Simulation summary

non-crystalline Ta₂O₅-Al₂O₃ (molar ratio 84:16) by r²SCAN+rVV10 (remark: a learned potential made the glass) => density 6.91 g/cm³
non-crystalline Al₂₅Hf₁₂.₅O₆₂.₅, In substitutional on Hf (In(Hf)), site average by r2SCAN meta-GGA (remark: the same calculation in HSE06 failed its lab check; a learned potential made the glass) => transition level above valence band (0/-1) 0.47 eV, transition level above valence band (-1/-2) 4.42 eV, transition level above valence band (-2/-3) 3.28 eV, transition level above valence band (-1/-3) 3.85 eV
amorphous In81Zr12Ga7 oxide by r2SCAN meta-GGA (remark: a learned potential made the glass) => static dielectric constant 18.898
non-crystalline TiO₂–Lu₂O₃–ZrO₂ (60 mol% TiO₂, 25 mol% Lu₂O₃, 15 mol% ZrO₂) by r²SCAN+rVV10 (remark: a learned potential made the glass) => mean Born charge (Lu) 3.90 e, mean Born charge (O) -2.48 e, mean Born charge (Ti) 4.77 e, mean Born charge (Zr) 5.21 e
non-crystalline SnO₂–In₂O₃–Ga₂O₃–ZnO (50.3 mol% SnO₂, 15.5 mol% In₂O₃, 13.5 mol% Ga₂O₃, 20.6 mol% ZnO) by r²SCAN+rVV10 (remark: a learned potential made the glass) => density 6.28 g/cm³
non-crystalline Si₀.₆₁Ba₀.₂₆La₀.₁₃O₁.₃₇N₀.₂ by r²SCAN+rVV10 (remark: a learned potential made the glass) => density 4.00 g/cm³
amorphous Ge37Te56Se7 by r²SCAN+rVV10 (remark: a learned potential made the glass) => harmonic heat capacity (500 K) 0.237 J/(g K), harmonic heat capacity (600 K) 0.238 J/(g K)
amorphous Si57Al43 oxynitride with 40% N by r²SCAN with HSE06's shift (remark: a learned potential made the glass) => calculated Tauc gap 5.199 eV, refractive index at 633 nm 1.761